| Formula | Space group | Case | Theory | Remark | Bulk modulus [GPa] |
|---|---|---|---|---|---|
| rhombohedral CaHfCl6 | R-3, #148 | - | HSE | - | 13 |
| Mg2LaInSi | I4mm | - | PET-MAD-S 1.6 (machine-learned potential) | - | 61 |
| tetragonal FePdAl2 | P4/mmm, #123 | - | HSE12s | - | 182 |
| orthorhombic Pt2GaSn | Fdd2, #43 | - | r²SCAN | - | 139 |
| tetragonal TiNb2Mn3 | P4/mmm, #123 | - | PET-OMat-S (machine-learned potential) | - | 191 |
| TiNi5 | Cmmm | - | MEAM (force field) | - | 164 |
| cubic TaMo2 | Fd-3m, #227 | in the TaCr2 lattice | HSE | - | 555 |
| tetragonal La2Cu3Sn6 | I4mm, #107 | - | PET-OMat-S (machine-learned potential) | - | 65 |
| Al5PAs2Sb2 | I-4m2 | on the lattice of Ga5PAs2Sb2 | PET-OMAD-S+D3(BJ) (machine-learned potential) | - | 72 |
| trigonal V2Os | P-3m1, #164 | - | SevenNet-l3i5 (machine-learned potential) | - | 228 |
| triclinic C6Cl8O4 | P-1, #2 | - | SevenNet-0+D3(BJ) (machine-learned potential) | doubtful: it relaxed to a cell whose proportions differ from the given one's by over 8% | 5 |
| tetragonal InSbS2 | P4/mmm, #123 | - | r²SCAN | - | 63 |